According to HSE06 on r2SCAN geometries, an O atom (bonded to 2 In, 1 Ga and 1 Zn; to 1 In, 1 Ga and 2 Zn without the defect; 2.81 Å from the defect) at interstitial H (charge -1; as H on metal; nearest metals Zn at 1.6 Å, Zn at 1.7 Å, In at 3.2 Å, In at 3.2 Å and Ga at 3.3 Å) in amorphous InGaZnO4 (remark: such values missed their lab check; a learned potential made the glass; usually not the lowest form at this charge) has a ¹⁷O quadrupolar coupling constant C_Q of 0.76 MHz.